First-principles data

According to PBE, CsTl₂LuF₆ (P2₁/c, No. 14) has a density of 6.07 g/cm³, an energy above competing phases of 5 meV/atom and a cohesive energy of 4.46 eV/atom.
According to PBE, Sc4Be5Si3 (Pmm2) has a density of 2.97 g/cm³, a cohesive energy of 4.53 eV/atom and a states at Fermi level of 0.49 per eV per atom.
According to r²SCAN+U, NaCoF₃ (P2₁/m, No. 11) has a density of 4.06 g/cm³.
According to r2SCAN, Ti3MoAs2 (P21/m) has a density of 6.83 g/cm³, an energy above competing phases of 55 meV/atom, a cohesive energy of 5.03 eV/atom and a states at Fermi level of 0.44 per eV per atom.
At the r2SCAN level, Na₂SiB₃ (R3̄m, No. 166) shows a density of 2.00 g/cm³, an energy above competing phases of 41 meV/atom and a cohesive energy of 4.32 eV/atom.
According to r²SCAN+U, V₇O₁₂ (P1̄, No. 2) has a density of 4.75 g/cm³ and an energy above competing phases of 26 meV/atom.
According to r²SCAN+rVV10, K₄SeS₂ (R3̄m, No. 166) has a density of 1.99 g/cm³ and a cohesive energy of 2.91 eV/atom.
At the r2SCAN level, KTlGe₂I₆ (Fm3̄m, No. 225) shows a density of 4.73 g/cm³, an energy above competing phases of 73 meV/atom and a cohesive energy of 2.43 eV/atom.
At the r²SCAN+rVV10 level, NaBe₁₃ (Fm3̄c, No. 226) shows a density of 1.75 g/cm³, an energy above competing phases of 39 meV/atom, a cohesive energy of 3.65 eV/atom and a states at Fermi level of 0.09 per eV per atom.
According to r2SCAN, TaRu₃C (Pm3̄m, No. 221) has a density of 12.63 g/cm³, a cohesive energy of 6.97 eV/atom and a states at Fermi level of 0.64 per eV per atom.
According to r2SCAN, CsMgF3 (P63/mmc) has a density of 4.01 g/cm³, an energy above competing phases of 23 meV/atom and a cohesive energy of 4.49 eV/atom.
At the r2SCAN level, CaMoN₂ (P6₃mc, No. 186) shows a density of 6.04 g/cm³, an energy above competing phases of 35 meV/atom and a cohesive energy of 5.37 eV/atom.
At the r2SCAN level, LiPt₂Ga₄ (P4/mmm, No. 123) shows a density of 10.29 g/cm³, an energy above competing phases of 5 meV/atom, a cohesive energy of 4.13 eV/atom and a states at Fermi level of 0.32 per eV per atom.
At the r²SCAN+U level, Fe₂OCl₄ (C2/m, No. 12) shows a density of 2.54 g/cm³.
According to PBE, FeVMoO₇ (P1̄, No. 2) has a density of 3.53 g/cm³, an energy above competing phases of -13 meV/atom and a cohesive energy of 5.76 eV/atom.
At the r²SCAN+rVV10 level, rock-salt TlBr (Fm-3m) shows a density of 6.56 g/cm³ and a cohesive energy of 2.84 eV/atom. Experimentally, TlBr (Pm-3m) has a density of 7.5 g/cm³ (298 K) and a cohesive energy of 2.4 eV per atom.
According to r2SCAN, Pb₂YSbO₆ (Fm3̄m, No. 225) has a density of 8.28 g/cm³, an energy above competing phases of 66 meV/atom and a cohesive energy of 4.95 eV/atom.
According to r²SCAN+U, K5Co2F12 (C2/m) has a density of 2.92 g/cm³ and an energy above competing phases of 18 meV/atom.
According to r²SCAN+rVV10, Pt₄Se₃Cl₂ (P3̄m1, No. 164) has a density of 10.03 g/cm³, an energy above competing phases of 55 meV/atom, a cohesive energy of 4.32 eV/atom and a states at Fermi level of 0.25 per eV per atom.
At the r²SCAN+rVV10 level, NiUF6 (R-3) shows a density of 6.09 g/cm³ and a cohesive energy of 5.33 eV/atom.
At the r2SCAN level, Y3Cm2P4 (R-3m) shows a density of 6.46 g/cm³, an energy above competing phases of 46 meV/atom, a cohesive energy of 5.29 eV/atom and a states at Fermi level of 0.33 per eV per atom.
According to r2SCAN, SrRhAs (P213) has a density of 6.34 g/cm³, a cohesive energy of 4.37 eV/atom and a states at Fermi level of 0.23 per eV per atom.
According to r2SCAN, CrOs4 (P63/mmc) has a density of 19.46 g/cm³, an energy above competing phases of 78 meV/atom, a cohesive energy of 7.12 eV/atom and a states at Fermi level of 0.68 per eV per atom.
At the r²SCAN+D4 level, GaTeBr (Pnnm, No. 58) shows a density of 4.90 g/cm³ and an energy above competing phases of -48 meV/atom. Experimentally, GaTeBr (phase not stated) has a density of 4.83 g/cm³.